Computed values

According to binary-encounter-Bethe (BEB) theory on G0W0 levels//ωB97X-D3(BJ), gaseous NsBu2 (name: di-sec-butylaminyl radical) (remark: not checked against measurements) has a peak position of the electron-impact ionization cross section of 74 eV.

According to r²SCAN on r²SCAN+rVV10 geometries, the reaction Si-O + NH3 → Si-NH2 + H-O of one molecule with one Si-O bond in Si44O66 model of amorphous SiOₓ with x = 1.5 (at one 1.64 Å bond picked for a low transition state, with the attacked Si bonded to 3 O and 1 Si, and the leaving O to 2 Si at an angle of 141° to the bond) (remark: barely checked against measurements; the glass is a bond-switching model; probably about 0.2 eV too low, to judge by coupled cluster on molecules) has a ΔE‡ (relative to the separated gas molecule and glass) of 0.79 eV and an activation energy relative to the molecule's lowest-energy state next to the bond of 1.04 eV.

At the harmonic transition-state theory on optB88-vdW//rev-vdW-DF2 level, I elimination from adsorbed SiH2I2 to adsorbed SiH2I on Si-terminated ZrSi2(021) (lattice axes c < a < b) (remark: the same calculation in rev-vdW-DF2 missed its lab check on barriers; a pose with a barely broken bond is lower) shows a log10(k_rev/s⁻¹) at 300 °C, per site at unit coverages of -2.8.

According to HISS, N(i)-S(C) in 4H-SiC (on the hexagonal site of C, net spin 0 μB at charge +1 and 1 μB at charge 0, in a metastable form at charge 0) (remark: one charge is never the lowest (negative U); such values missed their lab check) has a Franck-Condon photoionization energy for electron release from charge 0 of 1.09 eV and a vertical emission energy for radiative hole capture at charge state 0 of 2.59 eV.

At the RPBE ΔSCF on r²SCAN+rVV10 geometries level, a surface Ir atom (bonded to 9 Ir, and to Br and Ti of the adsorbate; 0.1 Å above the adsorbate-free surface's top heavy atom; one of 3 alike) beside intact adsorbed TiBr4 on bare Ir(111) (coverage 0.98 per nm²) (remark: its lab check passed, but had no case like this) shows a binding energy of the Ir 4f7/2 photoemission line (zero at the Fermi level, calibrated using one measured line) of 60.56 eV and an iridium 4f7/2 core-electron binding energy shift (ΔCEBE) from the same level in the substrate of -0.25 eV.

According to r²SCAN, an O atom (bonded to 4 In at 2.10 to 2.45 Å) in amorphous multicomponent oxide with In, Ga and Zn cations in a mole ratio of 10:1:1 (defect-free, quenched sample 6) (remark: such values missed their lab check; a learned potential made the glass) has a ¹⁷O C_Q of 2.48 MHz and a quadrupole asymmetry parameter η of 0.70.

At the r²SCAN+rVV10 level, a surface Ga atom (bonded to 4 O, and to N of the adsorbate; 0.9 Å below the adsorbate-free surface's top heavy atom) beside the adsorbed product of the step O-W(NtBu)2(NMe2)* + H2O → O-W(NtBu)2(OH)* + HNMe2 (earlier: W(NtBu)2(NMe2)2 binds at O-H and loses NMe2 as HNMe2) on amorphous InGaZnO4 surface with OH at an areal density of 6.9 nm⁻² (coverage 0.86 per nm²) (remark: one small patch, and a learned potential made the glass; the surface is metastable, as it has a lower form; the product may have lower forms) shows a Ga-O bond length (min) of 1.87 angstrom, a longest Ga–O bond length of 2.01 angstrom and a r(Ga_surf–N_ads) of 2.00 angstrom.

At the rev-vdW-DF2 level, an ordered monolayer of the phosphonic acid C6H7O3P (R-PO(OH)2 → RPO3H* + H*, R = phenyl, H* on a surface anion) on bare RuO2(110) (2.55 molecules per nm², 1 per cell) (remark: not checked against measurements; r2SCAN+rVV10's magnetism here may be an artefact; without spin, though the layer may be magnetic) shows a ΔE_rxn per molecule (vs uncoated surface + gas, negative if favourable) of -3.79 eV and an area-normalized reaction energy with respect to the uncoated substrate and the vapor (negative values favorable) of -9.7 eV/nm².

At the RPBE//r²SCAN+rVV10 level, the reaction BaH2* → Ba vacancy + BaH2(g) at a top Ba atom (originally bonded to 7 F) on BaF2(111) (1.48 nm² cell) (remark: not checked against measurements) shows an energy to desorb the etch product of 4.32 eV.

At the LDA level, the noncentrosymmetric orthorhombic Pca2₁ polymorph of ZrO2 ((101) film at +2% biaxial strain, uniform polarization reversal through the tetragonal structure) (remark: not checked against measurements) shows a ΔEsw (switching barrier) of 25.4 meV per formula unit and a Ps = ΔP/2 along the c axis of 50.8 μC cm⁻².

According to HSE, La on Hf's site next to W on Hf's site in monoclinic HfO2 (space group P21/c) (charge 0, spin 1/2, about C1 symmetry, nucleus: Hf with 7 O at 2.04 to 2.22 Å, 3.38 Å from the atom with the most spin) (remark: hardly checked against measurements for such a metal; the isotropic part lacks core polarization) has a ¹⁷⁷Hf Fermi contact hyperfine interaction of 25.1 MHz and a dipolar ¹⁷⁷Hf hyperfine coupling constant T (A∥ = a_iso + 2T) of 0.82 MHz.

According to PBEsol ΔSCF on r²SCAN+rVV10 geometries, a C atom (bonded to O and 3 C) of intact adsorbed tBuOH on pristine copper (111) substrate (coverage 1.14 per nm²) (remark: not checked against measurements; the hole is probably overscreened in this small cell) has a core-level C 1s binding-energy shift (relative to C bonded to O and 3 C in gaseous tBuOH, after adding the adsorbate-free surface's work function) of -0.50 eV.

According to HSE, Fe migration by the interstitial mechanism in MgO (space group Fm-3m) (path: the lowest for long-range travel, charge +2) (remark: not checked against measurements) has an E_mig of 0.26 eV.

According to r²SCAN ΔSCF on r²SCAN+rVV10 geometries, an O atom (in C2H6AlO; bonded to H and Al) of the adsorbed product of the step O-AlEt2* + H2O → O-AlEt(OH)* + C2H6 (earlier: AlEt3 monomer binds at O-H and loses Et as C2H6) on amorphous Ta2O5 surface with OH at an areal density of 4.7 nm⁻² (coverage 0.79 per nm²) (remark: not checked against measurements; one small patch, and a learned potential made the glass; the surface is metastable, as it has a lower form; the product may have lower forms) has an O 1s CLS relative to O coordinated to 2 H in an isolated H2O molecule of -4.78 eV, an initial-state contribution to the O 1s core-level shift relative to O bonded to 2 H in gas-phase H2O of -2.28 eV and a screening contribution to the O 1s binding energy shift with respect to O bound to 2 H atoms in gaseous H2O of -2.50 eV.

At the RPBE//r²SCAN+rVV10 level, the etch step (*Ge)GeF3 + HF(g) + NH3(g) → *GeH + GeF4(g) + NH3(g) (HF breaking the last Ge-Ge back bond, with NH3 as the proton's relay; once the site has reacted with 2 HF) on hydrogen-terminated germanium (111) with one Ge-H bond per top-layer atom (1.25 nm² cell) (remark: not checked against measurements; may include the relief of strain in an etched pit) shows a relative energy of the separated products (separated reactants = 0) of -0.24 eV, a ΔE (separated reactants → adsorbed products) of 0.22 eV and a total desorption energy of the two gaseous products of -0.46 eV.

According to r²SCAN with half a core hole, the O atom (of those within 4 Å) whose 1s level changes most at an O vacancy (charge 0) in amorphous In-Ga-O with In:Ga = 3:1 (remark: such values missed their lab check; a learned potential made the glass; some sites may ionize in a larger cell; some sites aren't minima in HSE06; some sites include a lasting rearrangement of the glass) has a 28-site average of the O K-edge NEXAFS centroid shift with respect to the same atom in the defect-free cell of -0.15 eV, an O K-edge absorption centroid shift relative to the same atom without the defect, minimum over 28 sites of -0.45 eV, an O K-edge XAS center-of-mass shift relative to the same atom with no defect (top of the range over 28 sites) of 0.39 eV, a site-to-site variation in the centroid shift of the oxygen K-edge absorption spectrum (1σ, 28 sites) of 0.18 eV, an average shift in the center of gravity of the O K-edge absorption relative to the same atom without the defect (10 sites with 2 In and 1 Ga nearest neighbors) of -0.13 eV and an average shift in the center of gravity of the O K-edge absorption relative to the same atom without the defect (3 sites with 2 In and 2 Ga nearest neighbors) of -0.25 eV.

At the r²SCAN+rVV10 level, the band of the rock of CH3 bonded to N (mixed with the antisymmetric N-C stretch of CH3 bonded to N; the 3rd highest in wavenumber of 3 such; one mode per cell) at the reacting site after the step O-SiMe3* + Sn(NMe2)4 → O-Sn(NMe2)3* + SiMe3(NMe2) (earlier: SiMe3(NMe2) binds at O-H and loses NMe2 as HNMe2) on α-cristobalite SiO2(101) with 4.9 single silanols per nm² (1.6 nm² cell) (remark: such values missed their lab check in r2SCAN+rVV10; the product may have lower forms) shows a harmonic frequency ω of 1059 1/cm and a harmonic wavenumber ν̃ of the deuterated analogue (D instead of H) of 828 1/cm.

According to rev-vdW-DF2, C2H5 adsorbed on Mo(110) precovered with 2.3 acac per nm² (1.75 nm² cell, acac: acetylacetonate) (remark: this method missed its lab check on clean surfaces; the layer has a lower arrangement that the search missed; the clean surface's cell may differ in width) has a change in adsorption energy relative to the clean surface (positive = weaker binding) of 0.27 eV.

According to RPBE//rev-vdW-DF2, RuCp2 adsorbed on Ru(10-15) precovered with 8.9 O per nm² (1.69 nm² cell) (remark: the same calculation in rev-vdW-DF2 missed its lab check on clean surfaces; the layer rearranges into a higher form than its reference, and a lower one may exist; an adsorbate's ring lies on the surface, and has nearly left its metal; the layer has a lower arrangement that the search missed; the search may have missed a lower arrangement of the layer) has an adsorbate binding energy (negative = attractive) of 1.15 eV.

According to RPBE at r²SCAN's lattice, Li(Zn)-Al(Zn) in wurtzite ZnO (charge 0, Cs symmetry, local vibrational mode: the highest of 10, mainly a stretch of O-Al) (remark: its lab check passed, but had no case like this) has a harmonic frequency ω of 735 1/cm.

According to HSE06 on r²SCAN geometries, an O atom (bonded to 1 In, 1 Ga and 1 Zn; 2.90 Å from the defect) at interstitial H (charge +1; as a hydroxyl; nearest metals Ga at 2.5 Å, Zn at 2.6 Å, Zn at 2.8 Å, In at 2.9 Å and In at 2.9 Å) in amorphous multicomponent oxide with In, Ga and Zn cations in a mole ratio of 2:3:1 (remark: such values missed their lab check; a learned potential made the glass) has a ¹⁷O C_Q of 4.24 MHz.

According to HSE06 on r²SCAN geometries, a Zn atom (bonded to 4 O; 2.69 Å from the defect) at interstitial H (charge -1; as a hydroxyl; nearest metals Zn at 2.5 Å, In at 2.6 Å, In at 2.6 Å, Zn at 2.7 Å and In at 2.9 Å) in amorphous In-Zn-O with In:Zn = 2:1 (remark: such values missed their lab check; a learned potential made the glass; it may ionize in a larger cell; metals trap two of the electrons, and in HSE06 such forms are almost never as stable as charge +1; includes a lasting rearrangement of the glass) has a ⁶⁷Zn quadrupole coupling C_Q (eQV_zz/h) of 23.0 MHz.

According to r²SCAN, an O atom (bonded to 4 In; 3.75 Å from the defect) at interstitial H (charge -1; as H on metal; nearest metals In at 2.1 Å, In at 2.2 Å, In at 2.4 Å, In at 2.5 Å and In at 3.2 Å) in amorphous In2O3 (remark: not checked against measurements; a learned potential made the glass; usually not the lowest form at this charge; includes a lasting rearrangement of the glass; without the cell's charged background, about 0.2 eV higher per unit of positive charge; with the core hole its sign may differ) has an O 1s binding energy shift without final-state effects, relative to the O average in the defect-free film of -0.02 eV and an O 1s binding energy shift without final-state effects, relative to the same atom in the absence of the defect of -0.37 eV.

According to r²SCAN, a Ga atom (bonded to 5 O; 2.64 Å from the defect) at an O vacancy holding one H (charge -1; as H on metal; the missing O was bonded to 3 In and 1 Zn; nearest metals In at 1.9 Å, Zn at 2.2 Å, In at 2.3 Å, In at 2.5 Å and Ga at 3.2 Å) in amorphous multicomponent oxide with In, Ga and Zn cations in a mole ratio of 4:1:1 (remark: not checked against measurements; a learned potential made the glass; it may ionize in a larger cell; metals trap two of the electrons, and in HSE06 such forms are almost never as stable as charge +1; without the cell's charged background, about 0.2 eV higher per unit of positive charge; with the core hole its sign may differ) has a Ga 1s binding energy shift without final-state effects, relative to the Ga average in the defect-free film of -0.33 eV and a Ga 1s binding energy shift without final-state effects, relative to the same atom in the absence of the defect of -0.04 eV.

At the HISS level, amorphous indium gallium zinc oxide (In:Ga:Zn = 2:1:2 in atomic ratio) with interstitial hydrogen (mean over sites, Fermi level at the conduction band minimum, against ½H2) (remark: a learned potential made the glass; not checked against measurements) shows an E_form, charge state +1 of -0.67 eV.

At the harmonic transition-state theory on r²SCAN+rVV10//rev-vdW-DF2 level, the reaction Ta(N(CH3)2)5(NH2)* + H* → Ta(N(CH3)2)4(NH2)* + HN(CH3)2* on N-terminated ε-TaN(10-11) (remark: the same calculation in rev-vdW-DF2 missed its lab check on barriers; only an estimate, as no saddle converged) shows a log10 of the forward rate coefficient in s⁻¹ per surface site at 200 °C, for unit coverages of the reactants of 8.4, a log10 of the forward rate coefficient in s⁻¹ per surface site at 300 °C, for unit coverages of the reactants of 9.5, a log10 of the forward rate coefficient in s⁻¹ per surface site at 400 °C, for unit coverages of the reactants of 10.3 and a log10(k_rev/s⁻¹) at 300 °C, per site at unit coverages of -6.4.

According to binary-encounter-Bethe (BEB) theory on G0W0 levels//ωB97X-D3(BJ), gaseous Rh(acac)(chd) (name: (acetylacetonato)(1,3-cyclohexadiene)rhodium) (remark: not checked against measurements) has a total cross section for ionization by electron impact at 8 eV of 0.0923 Å², a total cross section for ionization by electron impact at 10 eV of 1.56 Å², a total cross section for ionization by electron impact at 12 eV of 3.50 Å², a total cross section for ionization by electron impact at 15 eV of 7.69 Å², a total cross section for ionization by electron impact at 20 eV of 16.0 Å² and a total cross section for ionization by electron impact at 30 eV of 27.9 Å².

At the PBEsol ΔSCF on r²SCAN+rVV10 geometries level, an O atom (in C3NiO3; bonded to C; O-C 1.13 Å) of the adsorbed product of the step Ni(CO)4 → Ni(CO)3* + CO* on pristine platinum (111) substrate (coverage 0.94 per nm²) (remark: not checked against measurements; the program warned about the relaxation's electronic state; the product may have lower forms; a charge-transfer final state, so the main line may lie higher) shows a ΔBE(O 1s) vs. O bonded to C in Ni(CO)4(g) (adsorbate-free surface work function Φ added) of -1.78 eV.

At the r²SCAN level, P(In)-Be(In) in zincblende InP (charge +1, Cs symmetry, local vibrational mode: the 6th highest of 14 found about its light atoms, mostly of atoms other than the defect's Be and P, in a phonon gap) (remark: its lab check passed, but had no case like this; further local modes may be missing; the cell may be too small) shows a harmonic frequency ω of 273 1/cm.

According to ωB97M-V/SMD//B3LYP-D4 with no outer waters, the solution-phase exchange [TaOF2(OH)2(H2O)]⁻ + HF ⇄ [TaOF3(OH)(H2O)]⁻ + H2O (solvent: water) (remark: not checked against measurements, and ωB97M-V/SMD's mean absolute error on binding constants is 9.3 log units) has a log K at 25 °C of 9.8 and a standard molar Gibbs energy of reaction at 25 °C of -55.9 kJ mol⁻¹.

At the LDA level, tetragonal (P42/nmc) Hf0.5Zr0.5O2 with Y on 3.12% of the cation sites and P on 3.12% of the cation sites (stress-free, one quasi-random Hf15Zr15YPO64 cell) (remark: not checked against measurements) shows a theoretical VBM–CBM gap (counting any defect levels) of 4.17 eV.

At the r²SCAN level, an O atom (bonded to 1 In and 2 Ga at 1.83 to 2.21 Å) in amorphous In-Ga-O with In:Ga = 1:1 (defect-free, quenched sample 6) (remark: such values missed their lab check; a learned potential made the glass) shows a ¹⁷O C_Q of 6.69 MHz and a quadrupole asymmetry parameter η of 0.33.